rock salt-type GaN:Sc (50% of cations), stress-free, Ga24Sc24N48 SQS supercell, one configuration by r2SCAN+rVV10 -> effective coordination number of Ga 5.9, mean interatomic distance from Ga to its bonded neighbors 2.153 angstrom, effective coordination number of Sc 6.0, mean interatomic distance from Sc to its bonded neighbors 2.204 angstrom, effective coordination number of N 5.9, mean interatomic distance from N to its bonded neighbors 2.177 angstrom